Formula	Space group	System	Functional	Remark	Result
Sr2IrO3	-	(100) slab, ≈7-Å-thick layer with the outermost Ir substituted by Rh, indices in the ordered crystal's lattice basis	optB88-vdW	-	density of electronic states g(E) within roughly 0.2 eV on either side of the Fermi level 0.323 states/eV per atom; largest single-site spin moment (m_max) 0.002 μB
LaPd2Al2	P4/nmm	Pd_Al (q = 0) (4-fold site), 30-atom simulation cell	DFT (PBEsol)	-	density of electronic states g(E) within roughly 0.4 eV on either side of the Fermi level 0.686 states/eV per atom
Mg2Ga	P-62m	(10-10) surface, 13.4 Å film	DFT-LDA	-	work function φ 4.01 eV
CsRb3Ir2Cl2Br10	Pmm2	-	DFT-LDA	doubtful: it includes the strain energy of another functional's geometry	mixing enthalpy with respect to I4mm Cs2IrClBr5 and I4mm Rb2IrClBr5 2.224 meV atom⁻¹
MnSn2O2Cl2	C2/m	two-dimensional crystal, 2 ML	DFT-LDA	not the ground state	magnetic moment 0.71 Bohr magnetons per atom
NbPd5Ag2	I4/mmm	Pt_Pd (next to 4 Ag, 2 Nb and 6 Pd), 1/20 substitution	PET-MAD-S 1.6 (machine-learned potential)	-	substitutional energy -0.19 eV
Ti2Pt2SeS3Te4	P1	-	MACE-MPA-0 (machine-learned potential)	doubtful: it includes the strain energy of another functional's geometry	mixing enthalpy with respect to Cm TiPtSe2Te2 and Cm TiPtS2Te2 -5.738 meV atom⁻¹
ZrSnS4	-	S_Sn (q = 0) in a sheet, 36-atom simulation cell	r2SCAN meta-GGA	doubtful	electron affinity 5.43 eV
Sn2Ge3SeTe4	R3m	(11-20) slab, slab thickness = 4.3 Å	HSE06 hybrid DFT	-	⟨d_NN⟩ 2.763 Å; vertical distance between the film's topmost and bottommost nuclei 2.250 Å; shortest interatomic distance d_min 2.720 Å
Sc3SiN	P4/mbm	(1 0 0) slab, slab thickness = 12.1 Å	BEEF-vdW	doubtful: it includes the strain energy of another functional's geometry	surface energy γ 1.39 J/m2
CdCN2	R-3m	Pt substituting for Cd, 1 in 16	HSE06 hybrid DFT	-	calculated widest band gap in the vicinity of the Fermi level 2.255 eV; calculated E_LUMO − E_HOMO 2.255 eV; total magnetic moment per cell 2 μB; largest single-site spin moment (m_max) 1.266 μB
Sn4PtS9Se	Cm	two-dimensional crystal, 1 ML	rVV10	doubtful	ionization energy 6.63 eV
Pt2AgCu4	R3m	(11-20) slab, slab thickness = 6.7 Å	BEEF-vdW	doubtful: it includes the strain energy of another functional's geometry	surface energy γ 1.49 J/m2
Pd3Se8	R-3	Cu_Pd, 1/9 substitution	r²SCAN+rVV10	-	substitutional energy 0.50 eV
tetragonal antiperovskite Cr3NAs	-	(1 0 0) slab, slab thickness = 5.3 Å	DFT-LDA	doubtful	work function φ 3.60 eV
Cu3Au-type VIr3	-	-	DFT-LDA	-	density of electronic states g(E) within roughly 0.4 eV on either side of the Fermi level 0.671 states/eV per atom
Pb2SSe	Pmmm	P_S (site 1 of 2), 1/6 substitution	r2SCAN meta-GGA	-	cell parameter a 4.253 Å; unit-cell parameter b 6.071 Å; c-axis length 12.91 Å; average distance from the impurity site to the 6 nearest atoms 2.933 Å; ΔV_atom/V_atom -1.004 %
RbK5As2	P3m1	(11-20) slab, slab thickness = 5.8 Å	r2SCAN meta-GGA	-	electron affinity 1.69 eV
Te4O9	R-3	-	r²SCAN+rVV10	-	calculated widest band gap in the vicinity of the Fermi level 2.769 eV; calculated E_LUMO − E_HOMO 2.769 eV
Ti2RuAl3	P6_3/mmc	V_Ti (q = 0), 36-atom simulation cell	rev-vdW-DF2	-	density of electronic states g(E) within roughly 0.4 eV on either side of the Fermi level 0.870 states/eV per atom
NaAlSe2	I-42d	(1 1 0) slab, slab thickness = 9.4 Å	r2SCAN meta-GGA	-	electron affinity 2.54 eV
Zr2NbTe6	C2/m	two-dimensional crystal, 2 ML	r2SCAN meta-GGA	-	work function φ 4.83 eV
CrP	-	(100) slab, approx. thickness 9 Å, V instead of the outermost Cr	PBEsol+DMFT	-	largest long-lived d-shell local moment in the paramagnetic state 1.786 μB; largest instantaneous d-shell moment m_inst 2.492 μB
TiMn2S6	P-3m1	V_S (q = 0) (site 2 of 3), 36-atom simulation cell	rVV10	doubtful: the moment doesn't fit the electron count, so bands are partly filled on this k-mesh	density of electronic states g(E) within roughly 0.4 eV on either side of the Fermi level 0.453 states/eV per atom; spin polarization near E_F -31.34 %; total magnetic moment per cell 23.82 μB; largest single-site spin moment (m_max) 2.881 μB
CsKCd2SbAs	P1	-	DFT (PBEsol)	-	density of electronic states g(E) within roughly 0.4 eV on either side of the Fermi level 0.085 states/eV per atom
Rh2WO6	P42/mnm	(001) surface, 9.0 Å film	BLYP	-	work function φ 4.08 eV
rutile-like CoC4N6	-	S_N (next to 1 C), 1/24 substitution	r2SCAN meta-GGA	-	substitutional energy 1.16 eV
Rb2TeAt6	I4/m	-	r2SCAN meta-GGA	-	m_e* 0.41 m₀
Ir7Co	Fm-3m	Mn substituting for Co, 1 in 4	HSE06 hybrid DFT	-	substitutional energy -0.30 eV
TiMnRhSn	F-43m	-	r2SCAN meta-GGA	doubtful: the cells may be in different spin or electronic states, so their differences needn't come from the stated change	calculated E_LUMO − E_HOMO 0.187 eV
Pu2Pd2In	P4/mbm	-	PBEsol+SOC	not the ground state	density of electronic states g(E) within roughly 0.2 eV on either side of the Fermi level 2.601 states/eV per atom; largest single-site spin moment (m_max) 4.688 μB; largest magnitude of the atomic orbital moment μ_L 2.794 μB
YRh3Cu2	P6/mmm	La_Y, 1/6 substitution	HSE06 hybrid DFT	-	density of electronic states g(E) within roughly 0.4 eV on either side of the Fermi level 0.678 states/eV per atom